Calculated properties

DFT-r2SCAN gives B2 ScAu a K0 of 117 GPa. DFT-r2SCAN predicts that Ba2Ce2O5 [#55] has a volume per atom of 19.6 A^3/atom. the study of a defect (r2SCAN, along one configuration coordinate) gives Cu on Al's site in α-Al2O3 [R-3c] a defect emission linewidth (FWHM) at T = 300 K of 0.73 eV and a HR factor of the defect of 12.9. DFT-r2SCAN gives a (0 0 1)-oriented Pd4AuCd3 surface [#47] an E_surf of 1.19 J m⁻². DFT-r2SCAN predicts that Mn4Ni15Sb [P4/mmm] (remark: the magnetic order is undecided) has a total magnetic moment per atom of 1.15 μB per atom. DFT-r2SCAN predicts that Cs3RbEu4Mo8O32 [#5] has a shear modulus G of 10 GPa and a Young modulus of 28 GPa. DFT-HSE06 predicts that SrLaFeSnO6 [#7] has a volume per atom of 12.7 A^3/atom. DFT-r2SCAN gives Ni13Zn3 [#38] an rms Fermi velocity of 3.04 10⁵ m/s, an a-axis plasma energy ħω_p of 4.60 eV, a Drude plasma frequency for E ∥ b of 5.20 eV and a plasma frequency ωp along c of 4.77 eV.